Calculated properties

formula & space group & theory & ΔEf [eV atom⁻¹] \\
\hline
Ti2FeCo3Si2 & Pn-3m, #224 & r²SCAN & -0.62 \\
Li5V3O8 & P212121, #19 & r²SCAN+U & -2.46 \\
spinel MgIn2O4 & - & r²SCAN & -2.13 \\
Hf3Os3Be2Si & P-62m & r²SCAN & -0.68 \\
K4HgAs2 & R-3m, #166 & HSE06 & -0.50 \\
BaBiTeS2 & Pm, #6 & r²SCAN+rVV10 & -1.14 \\
Tc2NCl5 & Cmcm, #63 & r²SCAN & -0.81 \\
Ca4PbO5 & R-3m, #166 & r²SCAN & -2.76 \\
Eu7O5(OH)4 & R-3m, #166 & PBE & -2.27 \\
Be2MnO3 & Cc, #9 & r²SCAN+U & -2.58 \\
RbAg4Cl5 & I-4, #82 & HSE06 & -0.90 \\
Cr2VO6 & Cmcm, #63 & r²SCAN+U & -2.23 \\
Na2AgO2 & Immm, #71 & r²SCAN & -0.98 \\
ZnPt(CN)2 & Cmcm, #63 & r²SCAN & 0.09 \\
LuCd2TaO6 & R-3, #148 & r²SCANh & -2.60 \\
ZrNi4In & F-43m, #216 & r²SCAN & -0.38 \\